With RPBE//r2SCAN+rVV10, we obtain for HfCl4 adsorbed on TiN(111) with a full monolayer of O at the next-layer N lattice sites and 1/3 ML H bonded to O (lateral cell area: 0.93 nm²) (remark: not checked against measurements; includes a surface proton's move) a molecular adsorption energy (negative if bound) of 0.16 eV.
With optB88-vdW//r2SCAN+rVV10, we obtain for trichloro(cyclopentadienyl)hafnium adsorbed on amorphous TiO2 surface with an OH density of 4.1 nm⁻² (lateral cell area: 1.46 nm²) (remark: not checked against measurements; one patch of a glass that a learned potential made) a molecular adsorption energy (negative if bound) of -1.70 eV.
With r2SCAN+rVV10, we obtain for butylamine adsorbed on amorphous SiO2 surface with an OH density of 4.1 nm⁻² (lateral cell area: 1.45 nm²) (remark: not checked against measurements; one patch of a glass that a learned potential made; the slab has a lower form) a molecular adsorption energy (negative if bound) of -1.31 eV.
With r2SCAN+rVV10, we obtain for MoO2Cl2 adsorbed on clean W(110) (lateral cell area: 1.13 nm²) (remark: the adsorbed molecule has a nearly broken bond) a molecular adsorption energy (negative if bound) of -5.16 eV.